Computed values

Calculations on an O atom (neighbours Zn at 1.94 Å (which has 4 O), Zn at 1.97 Å (4 O), In at 2.08 Å (5 O), Zn at 2.47 Å (5 O); 3.86 Å from the defect) at an O vacancy (charge +2; the missing O was bonded to 1 In and 3 Zn; nearest metals Zn at 1.9 Å, Zn at 2.1 Å, In at 2.5 Å, Zn at 2.6 Å and Zn at 3.1 Å) in amorphous In-Ga-Zn oxide (In:Ga:Zn = 2:1:3) with r2SCAN with a full core hole (remark: such values missed their lab check; a learned potential made the glass) yield a chemical shift of the O K absorption edge onset vs. the same atom with the defect absent of -0.37 eV and an O K-edge absorption centroid shift relative to the same atom without the defect of -0.17 eV. With DFT-HSE06, we obtain for the H interstitial near the Al$_{2}$O$_{3}$/4H-SiC(0001) interface (2.5 Å into the 4H-SiC from interface 2, the C face, (000-1), of 4H-SiC against Al2O3, bonded to 1 C + 1 Si at charge +1, bonded to 1 C at charge -1) (remark: one site in one model) a total spin magnetization in charge state 0 of 1 μ_B, a length of the shortest bond formed by the H atom, with C, charge state 0 of 1.085 Å, a partial charge of the hydrogen atom from intrinsic atomic orbitals, charge state 0 of 0.14 e and a largest atomic Hirshfeld spin population, on Si, charge state 0 of 0.37 μ_B. With r2SCAN+rVV10//rev-vdW-DF2, we obtain for SiH2I adsorbed on Ni-terminated δ-Ni2Si(100) (axes b < a < c) precovered with 5.7 I per nm² (1.05 nm² cell) (remark: the same calculation in rev-vdW-DF2 missed its lab check on clean surfaces; an adsorbed state may be short-lived) a reaction energy to form it from the gases SiH$_{4}$, HI and H$_{2}$ of -1.72 eV. Calculations on 2H-MoSe2 (P63/mmc) with I on 2.08% of the Se sites (6.7×10²⁰ cm⁻³) (bulk layered crystal, periodic array of neutral dopants, at the undoped r2SCAN+rVV10 lattice, no spin-orbit coupling) with LAK on r2SCAN+rVV10 geometries (remark: not checked against measurements; its carriers are neither clearly free nor bound; the conduction band edge is ill-defined) yield an energy change from undoped to doped crystal for the lowest majority-spin sublevel of the conduction band minimum of -0.230 eV, a lowest majority-spin CBM sublevel spectral weight of 31 %, a doping-induced shift of the second-lowest sublevel of the split conduction band edge (majority spin) of -0.012 eV and a majority-spin spectral weight of the second-lowest level of the split bottom of the conduction band of 61 %.